According to r2SCAN, GdNi₉In₂ in P4/mbm has a max. atomic moment of 7.05 Bohr magnetons, a spontaneous magnetization of 0.00 T, an absolute spin polarisation at the Fermi level of 0.00 % and a FM stabilisation energy against the most favourable competing order of -18 meV per magnetic atom.